Simulation summary

We ran rev-vdW-DF2 on atomic fluorine incorporated interstitially just below the Si-terminated (111) facet of NiSi2 (least tightly bound of 3 adsorbed F per cell (5.9 per nm²), incorporated at its most favorable site 2.58 to 5.16 Å into the slab, with the others kept on the surface) and found that its height of F above the clean surface's top atoms is -5.46 Å, its distance from F to the nearest Si is 2.30 Å, its distance from F to the nearest Ni is 2.73 Å, its distance from F to the nearest other F of the layer is 7.61 Å and its Bader charge of F is -0.90 e. When the reaction SiH4* → SiH3* + H* on Si-terminated CoSi2(111) precovered with 5.4 Co per nm² (1.12 nm² cell) is calculated with harmonic transition-state theory on RPBE//rev-vdW-DF2 (remark: no saddle was found on the path), the log10 of the backward rate constant in s⁻¹ (300 °C, per site at unit coverages) is 6.5 and the log10 of the reaction probability per collision from the gas (300 °C) is 0.0. When an In atom (bonded to 5 O and 1 H; to 6 O without the defect; 1.92 Å from the defect) at an O vacancy holding one H (charge +1; as H on metal; the missing O was bonded to 4 In; nearest metals In at 2.0 Å, In at 2.1 Å, In at 2.2 Å, In at 2.9 Å and In at 3.5 Å) in amorphous In2O3 is calculated with DFT (r2SCAN) (remark: such values missed their lab check, which had only other elements; a learned potential made the glass), the quadrupole coupling C_Q of ¹¹⁵In is -93 MHz and the field-gradient asymmetry η is 0.40. When a W_Hf-C_O pair in HfZrO4 [Pc] (polar orthorhombic phase, Hf and Zr in alternate (001) planes, charge +1, spin 1/2, on the O site with 2 Hf and 1 Zr at a mean 2.11 Å, about C1 symmetry, nucleus: O with 1 Hf at 2.14 Å, 2 Zr at 2.17 to 2.30 Å, 1 W at 2.18 Å and 1 O at 2.44 Å, 2.59 Å from the atom with the most spin) is calculated with hybrid DFT (HSE06) (remark: this charge is never the stable one), the net p spin on the atom (in its PAW sphere) is 0.052 electrons. When P_i in zinc-blende InP [F-43m] (spin-polarized, total moment 0 μB at charge state +1 and 1 μB at charge state 0) is calculated with HISS (remark: a lower electronic state was found; from an extrapolated curve; such values missed their lab check), the relaxation energy (charge 0, from the geometry of charge +1) is 1.17 eV. We ran binary-encounter-Bethe (BEB) theory on G0W0 levels//ωB97X-D3(BJ) on gaseous AlCl2(OCH2CF3) (name: dichloro(2,2,2-trifluoroethoxo)aluminium) (remark: not checked against measurements) and found that its total electron-impact ionization cross section at 12 eV is 0.0327 Å², its total electron-impact ionization cross section at 15 eV is 1.48 Å², its total electron-impact ionization cross section at 20 eV is 4.72 Å², its total electron-impact ionization cross section at 30 eV is 10.2 Å², its total electron-impact ionization cross section at 50 eV is 15.4 Å² and its total electron-impact ionization cross section at 70 eV is 17.0 Å². When the reaction of H2O2 with Ti(OH)2F–OTi(OH)3 (model compound for TiO2) in water that cleaves the Ti–O linkage but not the reagent's O–O bond (3 extra explicit H2O, [etchant] = 1 M, incoming ligand coordinates to the metal first) is calculated with r²SCAN-D4/SMD//B3LYP-D4 (remark: this method missed its lab check; includes the metal's uptake of water; the metal may hold too few waters; forms with a further bridge, which can be much lower, were left out), the Gibbs energy of the third intermediate relative to the separated reactants (with the bond whole and a new group other than water on the metal, 25 °C) is -56.3 kJ/mol, the Gibbs energy of the fourth transition state relative to the separated reactants (Ti-O breaks, 25 °C) is -26.9 kJ/mol and the Gibbs energy of the product complex relative to the separated reactants (25 °C) is -33.3 kJ/mol. We ran harmonic transition-state theory on rev-vdW-DF2 on the reaction Al(N(CH3)2)3* → Al(N(CH3)2)2* + N(CH3)2* on Al/Sc-terminated Al3Sc(111) precovered with 6.9 Cl per nm² (2.03 nm² cell) (remark: this method missed its lab check on clean surfaces' barriers; the layer rearranges into a higher form than its reference, and a lower one may exist; may be too fast, as any rise to the separated fragments isn't counted) and found that its log10 of the forward rate constant in s⁻¹ (200 °C) is 7.0, its log10 of the forward rate constant in s⁻¹ (300 °C) is 8.0 and its log10 of the forward rate constant in s⁻¹ (400 °C) is 8.6.